Simulation summary

crystal, space group, functional, result, lab value
Y8Sn3SbTe4, R-3m, r2SCAN+rVV10, plasma frequency 2.74 eV; rms Fermi velocity 6.86 ×10⁵ m/s; resistivity times mean free path 45.3 ×10⁻¹⁶ Ω m²; lowest plasma frequency 2.69 eV; highest plasma frequency 2.76 eV; resistivity times mean free path along best axis 44.4 ×10⁻¹⁶ Ω m², -
monoclinic Zn₂Cu₃, C2/m, r2SCAN meta-GGA, plasma frequency 9.13 eV; rms Fermi velocity 12.6 ×10⁵ m/s; resistivity times mean free path 7.61 ×10⁻¹⁶ Ω m²; lowest plasma frequency 8.46 eV; highest plasma frequency 9.81 eV; resistivity times mean free path along best axis 6.81 ×10⁻¹⁶ Ω m², -
tetragonal Ni₉V₂Ge, P4/mmm, r2SCAN meta-GGA, plasma frequency 1.99 eV; rms Fermi velocity 1.44 ×10⁵ m/s; resistivity times mean free path 19.5 ×10⁻¹⁶ Ω m²; lowest plasma frequency 1.65 eV; highest plasma frequency 2.14 eV; resistivity times mean free path along best axis 17.2 ×10⁻¹⁶ Ω m², -
tetragonal InPt₆V, P4/mmm, r2SCAN meta-GGA, plasma frequency 3.39 eV; rms Fermi velocity 3.26 ×10⁵ m/s; resistivity times mean free path 15.4 ×10⁻¹⁶ Ω m²; lowest plasma frequency 2.43 eV; highest plasma frequency 3.78 eV; resistivity times mean free path along best axis 12.6 ×10⁻¹⁶ Ω m², -
orthorhombic Sn₂AgBa, Cmcm, r2SCAN meta-GGA, plasma frequency 4.09 eV; rms Fermi velocity 7.07 ×10⁵ m/s; resistivity times mean free path 22.6 ×10⁻¹⁶ Ω m²; lowest plasma frequency 1.77 eV; highest plasma frequency 4.92 eV; resistivity times mean free path along best axis 16.0 ×10⁻¹⁶ Ω m², -
hexagonal InNiLa, P-62m, r2SCAN meta-GGA, plasma frequency 3.17 eV; rms Fermi velocity 2.93 ×10⁵ m/s; resistivity times mean free path 16.7 ×10⁻¹⁶ Ω m²; lowest plasma frequency 2.71 eV; highest plasma frequency 3.93 eV; resistivity times mean free path along best axis 10.8 ×10⁻¹⁶ Ω m², -
orthorhombic AlAu₂Sr, Pnma, r2SCAN meta-GGA, plasma frequency 3.58 eV; rms Fermi velocity 5.45 ×10⁵ m/s; resistivity times mean free path 22.2 ×10⁻¹⁶ Ω m²; lowest plasma frequency 3.13 eV; highest plasma frequency 4.25 eV; resistivity times mean free path along best axis 15.6 ×10⁻¹⁶ Ω m², -
cubic ordered Hf₀.₅Ti₀.₅V₂, F-43m, r2SCAN meta-GGA, plasma frequency 1.98 eV; rms Fermi velocity 1.38 ×10⁵ m/s; resistivity times mean free path 19.0 ×10⁻¹⁶ Ω m², -
triclinic AuGeTe, P1, r2SCAN+rVV10, plasma frequency 0.37 eV; rms Fermi velocity 2.29 ×10⁵ m/s; resistivity times mean free path 897 ×10⁻¹⁶ Ω m²; lowest plasma frequency 0.27 eV; highest plasma frequency 0.47 eV; resistivity times mean free path along best axis 575 ×10⁻¹⁶ Ω m², -
Sr2ScPt4Zn3, P-4m2, r2SCAN meta-GGA, plasma frequency 3.70 eV; rms Fermi velocity 4.53 ×10⁵ m/s; resistivity times mean free path 18.5 ×10⁻¹⁶ Ω m²; lowest plasma frequency 3.55 eV; highest plasma frequency 3.78 eV; resistivity times mean free path along best axis 18.2 ×10⁻¹⁶ Ω m², -
Na, Im-3m, r2SCAN meta-GGA, plasma frequency 6.11 eV; rms Fermi velocity 10.9 ×10⁵ m/s; resistivity times mean free path 14.3 ×10⁻¹⁶ Ω m², "plasma energy = 5.91 eV (from optical plasma edge, core polarisation neglected)"
Mg2Ag2Al, Immm, r2SCAN meta-GGA, plasma frequency 6.53 eV; rms Fermi velocity 10.5 ×10⁵ m/s; resistivity times mean free path 12.9 ×10⁻¹⁶ Ω m²; lowest plasma frequency 5.13 eV; highest plasma frequency 7.97 eV; resistivity times mean free path along best axis 9.27 ×10⁻¹⁶ Ω m², -
L12-ordered Pd₃Ni, -, r2SCAN meta-GGA, plasma frequency 6.34 eV; rms Fermi velocity 3.99 ×10⁵ m/s; resistivity times mean free path 6.65 ×10⁻¹⁶ Ω m²; spin polarisation of current 19 %, -
monoclinic ordered Ba₂.₅Sr₀.₅Ag₂, C2/m, r2SCAN meta-GGA, plasma frequency 2.07 eV; rms Fermi velocity 3.34 ×10⁵ m/s; resistivity times mean free path 42.3 ×10⁻¹⁶ Ω m²; lowest plasma frequency 1.50 eV; highest plasma frequency 2.46 eV; resistivity times mean free path along best axis 33.5 ×10⁻¹⁶ Ω m², -
tetragonal Pt₆Rh₂Nb, P4₂/mnm, r2SCAN meta-GGA, plasma frequency 4.87 eV; rms Fermi velocity 3.79 ×10⁵ m/s; resistivity times mean free path 9.08 ×10⁻¹⁶ Ω m²; lowest plasma frequency 4.73 eV; highest plasma frequency 4.94 eV; resistivity times mean free path along best axis 8.65 ×10⁻¹⁶ Ω m², -
monoclinic Ga₈AgCu₂, C2/m, r2SCAN meta-GGA, plasma frequency 6.07 eV; rms Fermi velocity 8.39 ×10⁵ m/s; resistivity times mean free path 12.0 ×10⁻¹⁶ Ω m²; lowest plasma frequency 5.77 eV; highest plasma frequency 6.59 eV; resistivity times mean free path along best axis 10.5 ×10⁻¹⁶ Ω m², -